Calculated properties

According to r2SCAN meta-GGA, Ni3AuC (space group Pm-3m) has a DOS at the Fermi level (SOC included) of 0.57 per eV per atom.
According to r2SCAN meta-GGA, the Au-Sn compound Au₂Sn (space group I4/mmm) has a DOS at the Fermi level (SOC included) of 0.29 per eV per atom.
At the r2SCAN meta-GGA level, the europium platinum silicide Eu₂Pt₃Si₅ (space group Ibam) shows a DOS at the Fermi level (SOC included) of 0.56 per eV per atom.
According to r2SCAN meta-GGA, the Zr-Ta-Au compound ZrTaAu (space group P4/nmm) has a DOS at the Fermi level (SOC included) of 0.81 per eV per atom.